DFT results

crystal, space group, system, theory, result
TaIr₄Al₅, P4/mmm, -, r2SCAN, electronic density of states near the Fermi level (within about 0.4 eV) 0.243 states/eV per atom
LaAg₂Al₂, I4/mmm, -, HSE06, electronic density of states near the Fermi level (within about 0.4 eV) 0.479 states/eV per atom
LaPtAs, P6₃/mmc, -, OFR2, electronic density of states near the Fermi level (within about 0.4 eV) 0.347 states/eV per atom
Ag₃Br₂Cl₂, P-1, "I_Br defect, site fraction 1/10", WC, electronic density of states near the Fermi level (within about 0.4 eV) 0.468 states/eV per atom
Ru₂CoNi₂Al₅, P4/mmm, "Ir_Ru defect, site fraction 1/8", GAM, electronic density of states near the Fermi level (within about 0.4 eV) 0.484 states/eV per atom; spin polarization P close to the Fermi level 3.30 %; net spin magnetic moment per cell 2.081 μ_B; largest single-site spin moment (m_max) 0.638 μ_B
NbRh, Pmma, "Hf_Nb defect (site 2 of 2), site fraction 1/12", LDA, electronic density of states near the Fermi level (within about 0.4 eV) 0.904 states/eV per atom
Y₂CuNi₃Ge₄, P-4m2, "neutral Va_Ge defect (site 1 of 3), supercell size: 30 atoms", r2SCAN+rVV10, electronic density of states near the Fermi level (within about 0.4 eV) 0.484 states/eV per atom
La5Pb3S, P63/mcm, -, HSE06, electronic density of states near the Fermi level (within about 0.4 eV) 0.495 states/eV per atom
SnSi₇C₂, Cm, "neutral Va_Si defect (site 6 of 7), supercell size: 30 atoms", GFN1-xTB (tight binding), electronic density of states near the Fermi level (within about 0.4 eV) 0.130 states/eV per atom
In5SnSe6, P-1, close pair, rMS-RPBEl, electronic density of states near the Fermi level (within about 0.4 eV) 0.097 states/eV per atom
Na5GaGe2, P21/m, "Cd substituting for Ga, 1 in 4", PBEsol, electronic density of states near the Fermi level (within about 0.4 eV) 0.324 states/eV per atom
TaWSe₄, P-6m2, "Mo_W defect, site fraction 1/4", r2SCAN, electronic density of states near the Fermi level (within about 0.4 eV) 0.361 states/eV per atom